## TaPd3Pt4 (I4/mmm)
r2SCAN results
formation energy per atom: -0.44 eV per atom

## rhombohedral CsZn2(BO3)Cl2 (R32)
HSE06 results
formation energy per atom: -1.98 eV per atom

## trigonal HoBi3Si6O18 (P3), non-spin-polarized
r2SCANh results
formation energy per atom: -2.68 eV per atom

## Ba3Cr4(AsP3O12)(PO4)5 (P1)
r2SCAN+U results
formation energy per atom: -2.54 eV per atom

## tetragonal CsAg3Cu4Al8Te16 (I-4)
r2SCAN results
formation energy per atom: -0.40 eV per atom

## scheelite-type lead molybdate
r2SCAN results
formation energy per atom: -1.97 eV per atom
experiment: formation enthalpy -1051.9 kJ/mol (wulfenite, 298.15 K)

## monoclinic B15AsSe16 (Cm)
r2SCAN+D4 results
formation energy per atom: -0.13 eV per atom

## cubic PmSe (Fm-3m)
r2SCAN results
formation energy per atom: -2.10 eV per atom

## cubic Pb31BiSe32 (Pm-3m)
r2SCAN+rVV10 results
formation energy per atom: -0.65 eV per atom

## antifluorite dimagnesium carbide
r2SCAN results
formation energy per atom: 0.16 eV per atom

## orthorhombic Ti63Bi (Fmm2)
PBEsol results
formation energy per atom: 0.01 eV per atom

## monoclinic Li2CuCoO4 (P2/m)
r2SCAN results
formation energy per atom: -1.50 eV per atom

## monoclinic Ag2HgGeTeSe3 (Cm)
r2SCAN+rVV10 results
formation energy per atom: -0.18 eV per atom

## BiCuOTe (P4/nmm)
r2SCAN+rVV10 results
formation energy per atom: -0.64 eV per atom

## BaB4O7 (Pnma)
r2SCAN results
formation energy per atom: -2.81 eV per atom

## triclinic Ni16Sn15MoO48 (P1)
r2SCAN+U results
formation energy per atom: -1.62 eV per atom